Relaxed structures from a DFT study of interstitial H in amorphous In-La oxide (In:La = 5:1)

They can include metastable forms and reference structures, such as a clean host or a free molecule. Learned potentials proposed many of the starting structures, and made any amorphous part.

A periodic cell (HIn50La10O90, charge +1), relaxed in r2SCAN:
151
Lattice="12.7858 0 0 0 12.7858 0 0 0 12.7858" pbc="T T T"
O 1.86 10.942 0.005
La 3.919 12.518 0.038
La 8.313 7.53 0.107
In 0.63 5.791 0.261
O 9.372 11.923 0.329
In 3.949 3.771 0.389
O 12.281 4.078 0.56
O 1.814 1.052 0.651
O 6.455 0.221 0.843
In 7.003 11.05 0.807
O 12.312 7.586 0.864
In 1.149 8.975 0.852
In 0.384 12.263 0.869
O 5.017 10.36 1.193
O 6.095 3.016 1.372
La 4.251 7.764 1.351
O 11.444 1.175 1.508
O 8.217 9.598 1.545
In 6.62 5.049 1.589
In 10.223 10.443 1.636
O 12.393 10.385 1.601
O 4.525 5.397 1.666
O 1.917 6.499 1.727
O 9.728 3.674 1.8
O 6.647 7.172 2.061
La 8.821 1.228 2.228
O 9.535 6.796 2.2
O 3.353 2.931 2.304
In 11.73 3.151 2.398
O 3.954 0.108 2.486
O 2.391 9.364 2.484
In 2.152 1.257 2.874
In 11.51 7.365 2.902
In 5.162 1.902 2.952
In 4.107 10.759 3.044
O 0.748 12.451 2.972
O 9.91 12.024 3.142
La 2.1 4.794 3.245
In 8.287 8.395 3.201
In 9.542 5.048 3.333
O 11.834 5.159 3.374
O 10.352 9.147 3.352
O 0.634 2.616 3.518
O 7.432 4.776 3.494
In 0.646 10.385 3.549
In 11.64 0.339 3.689
O 7.062 1.453 3.794
O 4.7 8.684 3.806
O 10.338 2.054 3.982
O 0.343 8.3 4.182
O 7.785 10.329 4.276
La 5.554 6.333 4.519
O 3.091 6.367 4.637
In 2.674 8.428 4.617
O 5.073 3.202 4.729
O 2.414 10.586 4.731
O 5.14 11.384 4.742
O 11.891 11.029 4.796
O 7.572 7.582 4.897
In 9.743 10.688 4.938
O 2.716 1.271 4.991
In 7.185 3.36 5.001
O 10.61 6.846 5.029
In 6.124 9.516 5.312
O 9.59 4.444 5.383
O 1.109 4.517 5.471
In 11.763 5.01 5.635
O 12.214 0.884 5.674
In 0.917 2.392 5.828
La 7.066 12.668 5.76
In 11.867 8.313 5.908
In 3.417 12.091 5.856
In 10.151 1.968 6.121
In 8.749 6.319 6.053
O 6.88 5.148 6.173
O 9.512 12.5 6.181
O 7.977 2.187 6.44
O 5.513 7.795 6.419
In 4.128 2.434 6.458
O 10.132 9.346 6.607
In 12.479 11.818 6.581
In 2.015 6.038 6.661
O 2.52 8.126 6.727
O 4.88 0.477 6.846
O 11.813 3.208 6.843
O 12.624 6.562 6.897
O 6.969 10.563 6.95
O 3.804 4.777 6.992
O 1.666 12.132 7.126
O 0 9.648 7.309
O 2.279 2.38 7.49
O 3.905 10.537 7.483
H 3.37 4.451 7.801
In 5.874 5.143 7.933
O 8.529 7.109 7.899
In 1.934 9.986 7.934
In 4.379 8.339 8.01
In 7.802 9.017 8.058
O 5.471 3.042 8.168
O 7.366 0.205 8.282
O 9.745 1.811 8.34
O 11.398 11.778 8.295
In 9.357 12.407 8.398
In 7.609 2.375 8.588
In 11.017 9.556 8.585
In 1.982 0.702 8.721
O 1.751 5.647 8.755
La 5.411 11.817 8.85
In 11.396 2.827 9.047
O 10.923 4.851 9.045
In 12.534 6.164 9.024
O 5.962 9.326 9.047
O 4.945 6.505 9.172
O 9.068 10.267 9.163
O 7.571 4.638 9.299
O 10.997 7.599 9.427
O 2.784 8.639 9.444
O 0.222 1.473 9.607
In 9.28 6.123 9.631
O 1.522 11.353 9.694
O 3.728 0.725 9.8
In 4.721 2.531 10.13
In 12.315 11.983 10.161
O 6.688 1.862 10.425
O 10.022 12.492 10.446
La 2.94 6.354 10.626
O 7.732 7.343 10.591
O 11.673 9.989 10.6
In 6.386 5.715 10.883
In 5.846 9.056 11.041
In 2.572 10.024 11.023
O 4.705 4.453 11.119
O 0.358 6.633 11.096
O 4.53 10.797 11.073
O 11.031 2.781 11.233
In 9.437 10.628 11.271
In 11.482 7.906 11.539
O 10.095 6.09 11.719
O 7.41 10.171 11.743
O 12.319 0.173 11.944
La 0.616 2.465 11.965
O 5.316 7.333 12.029
In 10.323 0.883 12.133
O 4.464 1.948 12.215
O 2.128 4.403 12.209
O 2.561 8.257 12.27
In 6.723 1.947 12.459
In 9.855 4.133 12.503
O 7.642 5.046 12.558
O 10.098 9.076 12.569
O 8.783 2.15 12.721

A periodic cell (HIn50La10O90, charge +1), relaxed in HSE06:
151
Lattice="12.7858 0 0 0 12.7858 0 0 0 12.7858" pbc="T T T"
La 8.299 7.538 0.11
La 3.922 12.513 0.067
In 0.719 5.816 0.252
O 9.404 11.909 0.332
In 3.933 3.762 0.359
O 6.396 0.147 0.749
O 1.826 1.039 0.666
O 12.66 4.016 0.769
In 1.148 8.996 0.849
In 6.975 11.001 0.795
O 12.347 7.572 0.891
In 0.398 12.264 0.869
O 4.996 10.349 1.203
La 4.234 7.742 1.323
O 6.085 2.985 1.362
O 11.429 1.18 1.533
In 6.597 5.03 1.576
O 4.535 5.385 1.577
O 8.222 9.608 1.563
O 12.399 10.398 1.603
In 10.229 10.453 1.648
O 1.987 6.496 1.727
O 9.787 3.707 1.752
O 6.647 7.154 2.021
O 9.535 6.816 2.217
La 8.861 1.231 2.26
O 3.34 2.949 2.308
In 11.745 3.152 2.422
O 3.965 0.118 2.492
O 2.377 9.365 2.482
In 2.159 1.26 2.884
In 11.505 7.371 2.922
In 5.162 1.913 2.962
In 4.1 10.746 3.047
O 0.751 12.452 2.968
La 2.054 4.786 3.237
In 8.313 8.407 3.206
O 9.936 12.035 3.162
In 9.526 5.051 3.304
O 10.363 9.163 3.348
O 11.799 5.164 3.402
O 7.422 4.747 3.465
O 0.622 2.578 3.569
In 0.648 10.388 3.555
In 11.664 0.35 3.704
O 7.075 1.446 3.783
O 4.694 8.678 3.786
O 10.342 2.058 3.994
O 0.336 8.316 4.195
O 7.815 10.323 4.304
La 5.554 6.367 4.505
O 3.088 6.355 4.613
In 2.678 8.414 4.607
O 5.091 3.151 4.748
O 2.428 10.577 4.715
O 5.141 11.376 4.731
O 11.914 11.046 4.813
O 7.567 7.574 4.864
In 9.766 10.705 4.95
O 2.717 1.246 4.993
In 7.188 3.372 5.006
O 10.612 6.881 5.053
In 6.128 9.537 5.296
O 9.552 4.497 5.351
O 1.081 4.531 5.465
In 11.733 5.025 5.637
O 12.205 0.88 5.699
In 0.892 2.404 5.82
In 3.409 12.08 5.849
La 7.07 12.676 5.767
In 11.883 8.316 5.931
In 8.732 6.343 6.044
In 10.156 1.944 6.136
O 6.848 5.168 6.159
O 9.503 12.508 6.207
O 7.995 2.201 6.435
O 5.499 7.835 6.377
In 4.114 2.399 6.451
O 10.173 9.384 6.615
In 12.479 11.817 6.607
In 2.003 6.034 6.653
O 2.52 8.112 6.713
O 4.885 0.455 6.824
O 11.77 3.222 6.83
O 12.611 6.558 6.907
O 6.957 10.574 6.945
O 3.773 4.751 6.991
O 1.663 12.131 7.141
O 0.007 9.648 7.342
O 2.257 2.372 7.457
O 3.89 10.535 7.476
H 3.324 4.411 7.779
In 5.844 5.107 7.917
O 8.557 7.158 7.881
In 4.383 8.342 7.985
In 1.935 9.988 7.951
O 5.471 3.021 8.148
In 7.803 9.051 8.059
O 7.364 0.205 8.29
O 11.402 11.792 8.32
O 9.739 1.821 8.372
In 9.357 12.418 8.429
In 7.604 2.37 8.579
In 11.017 9.561 8.603
In 1.953 0.725 8.717
O 1.736 5.669 8.746
La 5.385 11.818 8.818
In 12.529 6.167 9.031
O 5.962 9.328 9.036
In 11.381 2.837 9.082
O 10.928 4.852 9.079
O 4.941 6.505 9.123
O 9.07 10.278 9.174
O 7.566 4.652 9.267
O 11 7.602 9.446
O 2.808 8.658 9.438
O 0.218 1.521 9.617
In 9.274 6.14 9.615
O 3.731 0.748 9.726
O 1.509 11.347 9.711
In 4.732 2.528 10.119
In 12.311 11.969 10.189
O 6.7 1.909 10.432
O 10.021 12.497 10.476
La 2.958 6.35 10.587
O 7.735 7.312 10.597
O 11.64 9.995 10.615
In 6.38 5.719 10.855
In 5.835 9.067 11.022
In 2.585 10.026 11.025
O 4.726 4.45 11.068
O 0.337 6.624 11.108
O 4.535 10.807 11.068
O 11.028 2.824 11.323
In 9.455 10.619 11.288
In 11.461 7.862 11.566
O 10.061 6.068 11.727
O 7.436 10.089 11.769
O 12.332 0.189 11.953
La 0.643 2.481 12.006
O 5.292 7.348 11.984
O 2.182 4.438 12.106
In 10.339 0.886 12.162
O 4.443 1.945 12.193
O 2.537 8.258 12.261
In 6.698 1.9 12.461
In 9.68 4.113 12.458
O 7.618 5.029 12.549
O 10.099 9.051 12.581
O 8.751 2.106 12.746
O 1.861 10.942 12.783

A periodic cell (HIn50La10O90, charge -1), relaxed in r2SCAN:
151
Lattice="12.7858 0 0 0 12.7858 0 0 0 12.7858" pbc="T T T"
O 6.169 12.769 0.02
La 8.164 7.649 0.113
O 1.787 10.992 0.056
In 0.512 5.768 0.262
In 3.803 3.842 0.421
O 12.179 4.049 0.42
O 9.387 11.981 0.353
O 1.78 1.204 0.66
O 12.327 7.635 0.92
In 1.176 9.018 0.899
In 0.348 12.367 0.864
In 7.001 11.29 1.138
O 5.084 10.247 1.261
O 11.494 1.132 1.454
La 4.266 7.693 1.549
O 4.622 5.301 1.614
O 1.975 6.384 1.556
O 6.66 2.749 1.698
In 6.676 4.928 1.665
O 8.199 9.712 1.685
O 12.399 10.442 1.651
In 10.223 10.488 1.659
O 9.76 3.743 1.797
O 9.498 6.842 2.244
O 6.625 7.166 2.166
In 11.851 3.179 2.316
O 3.941 0 2.433
La 8.929 1.392 2.359
O 3.634 2.882 2.437
O 2.456 9.352 2.532
O 6.945 0.088 2.857
In 2.264 1.293 2.859
In 5.371 1.584 2.926
In 11.495 7.402 2.943
O 0.861 12.478 2.963
In 4.216 10.764 3.143
La 2.257 4.831 3.22
In 8.245 8.41 3.234
O 9.962 12.045 3.205
In 9.533 5.073 3.339
O 11.851 5.2 3.326
O 0.805 2.712 3.439
O 10.342 9.163 3.366
In 11.74 0.289 3.644
O 7.372 4.82 3.629
In 0.74 10.402 3.556
O 10.778 2.176 3.861
O 3.404 6.615 3.944
O 4.837 8.868 4.094
O 0.416 8.303 4.209
O 7.803 10.388 4.495
La 5.62 6.435 4.717
In 2.706 8.413 4.706
O 8.426 1.779 4.778
O 2.441 10.559 4.812
O 11.983 11.04 4.778
O 5.103 11.558 4.949
O 2.749 1.288 5.017
O 5.62 2.213 5
O 7.635 7.675 4.99
In 9.852 10.618 4.951
O 10.716 6.868 5.056
In 7.377 3.478 5.265
O 9.568 4.512 5.388
O 1.202 4.616 5.381
La 7.222 12.617 5.386
In 11.828 5.051 5.586
In 6.193 9.563 5.597
O 12.25 0.86 5.662
In 0.899 2.435 5.7
In 10.256 1.892 5.945
In 3.327 12.145 5.945
In 12.052 8.256 5.998
In 8.854 6.445 6.119
O 9.585 12.417 6.18
O 6.986 5.269 6.308
O 4.128 4.82 6.365
In 4.087 2.527 6.515
O 10.311 9.304 6.559
In 12.387 11.803 6.621
O 11.822 3.244 6.71
O 2.719 7.707 6.685
O 5.818 7.851 6.837
In 2.199 5.643 6.918
H 7.694 3.004 7.036
O 12.705 6.481 6.973
O 1.558 12.172 7.163
O 6.916 10.549 7.273
O 2.143 2.662 7.379
O 0.048 9.644 7.39
O 3.863 10.419 7.463
O 4.091 0.537 7.587
In 5.712 5.147 7.911
O 7.268 0.378 8.03
O 8.748 7.217 7.96
In 1.897 10.14 8.05
O 9.66 1.825 8.091
In 4.272 8.31 8.125
O 5.237 3.114 8.301
O 11.248 11.694 8.286
In 9.22 12.407 8.338
In 7.503 8.774 8.528
In 2.046 0.918 8.586
In 10.869 9.516 8.596
In 7.453 2.45 8.699
La 5.495 11.731 8.766
In 11.3 2.798 8.92
O 1.715 5.501 8.939
O 10.895 4.84 9.023
In 12.517 6.162 9.073
O 4.784 6.464 9.206
O 8.925 10.23 9.23
O 0.062 1.379 9.345
O 7.438 4.717 9.377
O 5.7 9.319 9.416
O 11.018 7.602 9.49
O 2.595 8.661 9.468
In 9.267 6.089 9.668
O 1.49 11.445 9.732
In 12.252 12.032 10.066
In 4.557 2.713 10.279
O 2.834 1.551 10.41
O 6.511 1.876 10.429
O 9.864 12.558 10.408
O 7.749 7.41 10.483
O 11.592 10.044 10.601
La 2.884 6.402 10.749
In 6.311 5.854 10.911
O 4.284 11.041 11.008
O 11.035 2.763 11.104
O 0.325 6.701 11.147
In 2.402 10.078 11.051
O 4.618 4.62 11.233
In 9.315 10.692 11.315
In 5.542 9.426 11.49
In 11.434 7.981 11.574
La 0.739 2.405 11.659
O 10.057 6.12 11.747
O 12.336 0.198 11.86
O 7.386 10.104 11.996
In 10.344 0.905 12.116
O 2.036 4.387 12.201
O 5.385 7.469 12.158
O 2.622 8.363 12.316
O 4.622 2.149 12.416
In 6.781 1.922 12.487
In 9.956 4.141 12.482
O 7.55 5.154 12.588
O 10.042 9.117 12.616
O 8.832 2.209 12.677
La 3.825 12.674 12.732

A periodic cell (HIn50La10O90, charge -1), relaxed in HSE06:
151
Lattice="12.7858 0 0 0 12.7858 0 0 0 12.7858" pbc="T T T"
O 6.189 12.776 0.048
La 8.157 7.624 0.124
O 1.802 10.987 0.07
In 0.533 5.753 0.265
O 9.437 11.949 0.333
In 3.782 3.838 0.39
O 12.197 4.039 0.437
O 1.801 1.178 0.652
In 1.144 9.042 0.904
In 0.36 12.371 0.863
O 12.348 7.613 0.957
In 6.979 11.269 1.146
O 5.065 10.291 1.327
O 11.509 1.132 1.464
La 4.247 7.686 1.54
O 4.604 5.293 1.571
O 1.985 6.259 1.583
O 6.664 2.752 1.692
In 6.638 4.933 1.673
O 8.201 9.724 1.691
In 10.223 10.487 1.663
O 12.399 10.456 1.656
O 9.771 3.736 1.793
O 6.596 7.188 2.17
In 11.857 3.182 2.332
O 9.484 6.851 2.259
O 3.955 0.02 2.449
La 8.948 1.399 2.367
O 3.644 2.873 2.421
O 2.43 9.316 2.531
O 6.967 0.116 2.877
In 2.271 1.294 2.854
In 5.387 1.596 2.928
In 11.482 7.398 2.962
O 0.863 12.481 2.959
In 8.244 8.418 3.227
In 4.205 10.784 3.182
O 9.978 12.047 3.208
La 2.346 4.804 3.252
In 9.508 5.072 3.317
O 11.79 5.195 3.34
O 0.823 2.726 3.428
O 10.342 9.169 3.361
In 11.749 0.284 3.641
O 7.352 4.826 3.621
In 0.74 10.406 3.56
O 10.785 2.159 3.863
O 3.461 6.645 3.895
O 4.83 8.9 4.118
O 0.417 8.325 4.234
O 7.82 10.399 4.508
La 5.638 6.486 4.738
In 2.706 8.408 4.682
O 8.434 1.807 4.801
O 2.47 10.582 4.767
O 11.998 11.05 4.79
O 2.738 1.288 5.013
O 5.623 2.239 4.996
O 7.658 7.681 4.978
In 9.868 10.618 4.953
O 5.107 11.588 4.979
O 10.73 6.894 5.073
In 7.377 3.499 5.267
O 1.188 4.636 5.37
O 9.54 4.557 5.366
La 7.248 12.626 5.365
In 11.815 5.064 5.573
In 6.184 9.611 5.584
O 12.261 0.857 5.66
In 0.883 2.454 5.672
In 10.267 1.873 5.947
In 3.307 12.155 5.949
In 12.071 8.257 6.02
In 8.855 6.456 6.112
O 9.583 12.412 6.186
O 6.965 5.275 6.313
O 4.112 4.808 6.365
In 4.085 2.53 6.501
O 2.741 7.674 6.645
O 10.344 9.324 6.569
In 12.396 11.806 6.632
O 11.803 3.254 6.68
O 5.832 7.904 6.814
In 2.188 5.631 6.917
O 12.68 6.474 6.984
H 7.736 3.055 7.067
O 1.556 12.177 7.201
O 2.135 2.681 7.334
O 6.918 10.577 7.254
O 0.069 9.643 7.407
O 3.836 10.419 7.461
O 4.073 0.547 7.578
In 5.703 5.124 7.917
O 8.732 7.21 7.956
O 7.273 0.373 8.054
O 9.678 1.81 8.085
In 4.268 8.303 8.091
In 1.893 10.156 8.104
O 5.23 3.1 8.296
O 11.265 11.697 8.294
In 9.23 12.408 8.344
In 7.517 8.797 8.47
In 2.036 0.978 8.558
In 10.874 9.516 8.605
In 7.43 2.435 8.688
La 5.481 11.724 8.717
In 11.292 2.789 8.925
O 1.687 5.517 8.925
O 10.876 4.822 9.051
In 12.485 6.144 9.073
O 4.763 6.465 9.169
O 8.929 10.222 9.219
O 0.068 1.395 9.348
O 7.408 4.739 9.383
O 5.721 9.328 9.352
O 11.005 7.593 9.495
O 2.636 8.661 9.475
In 9.231 6.083 9.672
O 1.472 11.382 9.79
In 12.255 12.006 10.082
In 4.563 2.714 10.284
O 2.825 1.59 10.371
O 6.526 1.926 10.445
O 9.86 12.538 10.409
O 7.732 7.409 10.504
O 11.548 10.036 10.607
La 2.867 6.395 10.717
In 6.289 5.862 10.917
O 4.316 11.012 11.03
O 11.057 2.735 11.112
In 2.444 10.051 11.087
O 4.595 4.627 11.2
O 0.289 6.671 11.155
In 9.333 10.662 11.313
In 5.608 9.397 11.402
In 11.41 7.935 11.579
La 0.751 2.38 11.656
O 10.029 6.069 11.745
O 12.338 0.185 11.861
O 7.397 10.1 12.006
In 10.345 0.878 12.111
O 5.334 7.495 12.13
O 2.028 4.369 12.156
O 2.545 8.321 12.328
O 4.621 2.143 12.41
In 6.791 1.922 12.496
In 10.034 4.101 12.485
O 7.477 5.21 12.61
O 10.039 9.072 12.618
O 8.849 2.19 12.685
La 3.856 12.648 12.771

A periodic cell (In50La10O90), relaxed in r2SCAN:
150
Lattice="12.7858 0 0 0 12.7858 0 0 0 12.7858" pbc="T T T"
O 1.766 10.952 0.025
La 8.165 7.624 0.092
O 6.146 12.728 0.057
In 0.486 5.744 0.227
O 9.388 11.948 0.314
In 3.79 3.777 0.367
O 12.164 4.015 0.377
O 1.759 1.168 0.614
In 0.32 12.332 0.822
O 12.307 7.614 0.885
In 1.18 8.967 0.879
In 6.988 11.225 1.118
O 5.073 10.202 1.262
O 11.482 1.093 1.425
O 4.597 5.267 1.516
O 1.937 6.396 1.526
La 4.276 7.662 1.518
In 6.649 4.909 1.624
O 12.392 10.406 1.628
In 10.216 10.45 1.63
O 6.646 2.725 1.687
O 8.198 9.671 1.674
O 9.744 3.712 1.768
O 6.617 7.139 2.114
O 9.496 6.821 2.213
La 8.922 1.347 2.313
In 11.836 3.143 2.274
O 3.622 2.845 2.397
O 3.919 12.746 2.414
O 2.456 9.314 2.514
In 2.244 1.264 2.818
O 6.949 0.073 2.865
In 5.349 1.534 2.882
In 11.493 7.38 2.912
O 0.848 12.449 2.927
In 4.193 10.721 3.129
La 2.244 4.811 3.15
In 8.23 8.368 3.232
O 9.936 12.012 3.185
In 9.535 5.056 3.298
O 11.854 5.172 3.285
O 10.337 9.13 3.349
O 0.788 2.685 3.405
In 0.734 10.377 3.529
In 11.726 0.254 3.611
O 7.351 4.837 3.586
O 10.738 2.133 3.809
O 3.443 6.566 3.882
O 4.835 8.82 4.105
O 0.417 8.273 4.188
O 7.796 10.3 4.487
In 2.692 8.357 4.657
La 5.605 6.406 4.765
O 2.434 10.518 4.79
O 11.976 11.023 4.75
O 8.406 1.776 4.87
In 9.849 10.583 4.924
O 5.089 11.527 4.922
O 2.749 1.26 4.983
O 5.617 2.184 4.965
O 10.73 6.824 5.042
O 7.647 7.543 4.963
In 7.339 3.451 5.129
O 9.574 4.446 5.334
O 1.227 4.593 5.335
La 7.217 12.569 5.35
In 11.865 5.036 5.543
O 12.24 0.854 5.624
In 6.152 9.564 5.594
In 0.913 2.413 5.655
In 10.275 1.926 5.896
In 3.309 12.114 5.914
In 12.052 8.236 5.978
In 8.885 6.358 6.106
O 9.587 12.399 6.158
O 4.16 4.783 6.375
O 7.056 5.053 6.372
In 4.101 2.48 6.477
O 10.307 9.277 6.536
O 2.794 7.633 6.627
In 12.364 11.796 6.593
O 11.84 3.234 6.681
In 2.208 5.593 6.899
O 12.742 6.466 6.941
O 5.883 7.836 6.855
O 1.54 12.161 7.135
O 6.909 10.591 7.239
O 2.164 2.668 7.337
O 0.042 9.636 7.369
O 3.864 10.396 7.435
O 4.073 0.513 7.56
O 7.255 0.462 7.936
In 5.705 5.093 7.918
O 8.744 7.158 7.93
O 9.522 1.989 8.016
In 1.894 10.133 8.025
In 4.275 8.281 8.102
O 5.387 3.018 8.221
O 11.222 11.707 8.261
In 9.171 12.379 8.281
In 2.018 0.922 8.536
In 7.497 8.73 8.473
In 10.858 9.511 8.567
La 5.489 11.731 8.741
In 7.504 2.443 8.769
In 11.267 2.808 8.884
O 1.735 5.481 8.921
O 10.922 4.85 8.982
In 12.544 6.17 9.044
O 4.812 6.435 9.188
O 8.898 10.203 9.181
O 0.023 1.376 9.292
O 7.492 4.598 9.344
O 2.592 8.632 9.428
O 5.71 9.31 9.365
O 11.028 7.599 9.462
In 9.299 6.071 9.647
O 1.488 11.421 9.711
In 12.258 12.016 10.024
In 4.573 2.634 10.227
O 2.806 1.563 10.348
O 9.753 12.572 10.344
O 6.489 1.752 10.423
O 7.736 7.34 10.438
O 11.542 10.059 10.572
La 2.894 6.37 10.739
In 6.32 5.8 10.895
In 2.399 10.043 11.023
O 4.285 11.004 10.979
O 10.98 2.747 11.057
O 0.331 6.698 11.119
O 4.636 4.544 11.154
In 9.299 10.674 11.272
In 5.542 9.376 11.434
La 0.715 2.387 11.627
In 11.429 7.968 11.551
O 10.06 6.101 11.722
O 12.3 0.181 11.815
O 7.377 10.055 11.974
In 10.308 0.879 12.056
O 5.376 7.421 12.109
O 2.026 4.367 12.177
O 2.634 8.337 12.286
O 4.603 2.083 12.377
In 6.757 1.87 12.481
In 9.914 4.12 12.455
O 7.563 5.099 12.555
O 10.027 9.096 12.582
O 8.806 2.168 12.666
La 3.806 12.613 12.724

A periodic cell (HIn50La10O90, charge +1), relaxed in r2SCAN:
151
Lattice="12.7858 0 0 0 12.7858 0 0 0 12.7858" pbc="T T T"
O 1.853 10.98 0.021
La 3.813 12.509 0.002
La 8.288 7.526 0.076
In 0.666 5.836 0.176
In 3.962 3.833 0.349
O 9.374 11.959 0.353
O 1.826 1.089 0.743
O 12.256 7.57 0.832
O 0.067 4.006 0.917
In 1.165 8.904 0.892
In 7.001 11.101 0.866
In 0.368 12.271 0.9
O 6.508 0.315 1.064
O 5.017 10.408 1.187
O 6.032 3.008 1.407
La 4.269 7.757 1.374
O 11.449 1.149 1.481
O 8.199 9.606 1.524
In 6.608 5.059 1.61
O 4.532 5.418 1.584
O 1.904 6.684 1.629
In 10.226 10.427 1.625
O 12.401 10.359 1.601
O 9.82 3.709 1.728
O 6.664 7.189 1.96
La 8.944 1.161 2.197
O 9.51 6.775 2.186
O 3.245 3.108 2.405
In 11.733 3.096 2.425
O 3.931 0.098 2.476
O 2.402 9.414 2.499
In 5.478 1.489 2.817
In 11.456 7.386 2.894
In 2.167 1.269 2.952
O 0.762 12.442 2.991
H 3.919 3.346 3.082
In 4.099 10.721 3.064
O 9.968 11.996 3.147
La 1.657 4.964 3.208
In 8.235 8.372 3.175
In 9.553 5.028 3.32
O 10.308 9.14 3.337
O 11.867 5.18 3.402
O 7.449 4.736 3.475
O 0.583 2.538 3.608
In 0.651 10.375 3.555
In 11.68 0.316 3.765
O 7.29 1.337 3.831
O 4.694 8.675 3.848
O 10.385 2.044 3.978
O 0.318 8.286 4.156
O 7.785 10.308 4.278
O 5.112 2.915 4.496
O 2.971 6.38 4.459
La 5.399 6.222 4.679
In 2.649 8.419 4.661
O 5.145 11.406 4.725
O 7.488 7.524 4.839
O 2.391 10.563 4.793
O 11.902 11.027 4.803
In 9.744 10.671 4.941
O 2.684 1.254 5.024
In 7.179 3.297 4.953
O 10.578 6.847 5.025
In 6.144 9.473 5.321
O 9.613 4.423 5.361
O 1.087 4.503 5.502
In 11.735 5.022 5.702
O 12.18 0.862 5.755
La 7.064 12.641 5.821
In 0.882 2.378 5.858
In 11.879 8.281 5.918
In 3.421 12.11 5.868
In 8.698 6.309 6.014
In 10.131 1.972 6.136
O 6.925 5.06 6.169
O 9.498 12.495 6.195
In 4.103 2.537 6.409
O 7.966 2.181 6.454
O 4.094 4.841 6.509
O 5.564 7.773 6.485
O 10.18 9.361 6.593
In 12.486 11.778 6.61
In 2.206 5.849 6.708
O 2.568 8.017 6.746
O 4.847 0.519 6.872
O 11.787 3.202 6.866
O 12.643 6.554 6.893
O 6.956 10.518 6.979
O 1.67 12.137 7.139
O 0.019 9.633 7.315
O 2.264 2.415 7.478
O 3.911 10.53 7.475
In 5.761 5.086 7.865
O 8.572 7.131 7.86
In 1.946 9.975 7.921
In 4.381 8.343 8.029
O 5.44 3.009 8.177
In 7.737 8.979 8.166
O 7.357 0.201 8.313
O 11.382 11.762 8.31
O 9.726 1.828 8.389
In 9.354 12.42 8.414
In 7.582 2.392 8.604
In 11 9.555 8.583
In 1.964 0.743 8.701
O 1.768 5.62 8.764
La 5.371 11.854 8.862
In 12.558 6.186 8.991
In 11.402 2.836 9.07
O 10.95 4.855 9.05
O 5.911 9.352 9.128
O 4.946 6.486 9.152
O 9.052 10.271 9.181
O 7.562 4.63 9.276
O 10.998 7.601 9.417
O 2.772 8.651 9.442
O 0.199 1.482 9.606
In 9.294 6.119 9.584
O 1.502 11.355 9.68
O 3.656 0.753 9.868
In 4.682 2.548 10.131
In 12.313 11.984 10.168
O 6.632 1.824 10.449
O 7.775 7.361 10.539
O 10.041 12.517 10.468
La 2.966 6.358 10.588
O 11.673 9.99 10.602
In 6.387 5.766 10.804
In 2.487 10.029 11.018
O 4.754 4.457 11.113
O 0.35 6.67 11.06
In 5.751 9.183 11.137
O 4.436 10.865 11.071
O 11.093 2.87 11.35
In 9.396 10.669 11.277
In 11.456 7.93 11.522
O 10.074 6.076 11.711
O 7.33 10.361 11.726
O 12.375 0.197 11.943
La 0.689 2.487 12.005
O 5.362 7.379 12.02
In 10.378 0.923 12.136
O 2.189 4.465 12.095
O 4.417 1.964 12.262
O 2.578 8.298 12.252
In 9.649 4.134 12.432
In 6.685 1.973 12.477
O 7.589 5.013 12.537
O 10.052 9.099 12.543
O 8.752 2.138 12.674
